{"formula": "CaPbSnHfO6", "sg": "Pmm2", "xc": "r2SCAN", "remark": "doubtful: it includes the strain energy of another functional's geometry", "alloy formation enthalpy from the P4mm parent compounds Pb2SnHfO6 and Ca2SnHfO6 [meV/atom]": 0.822}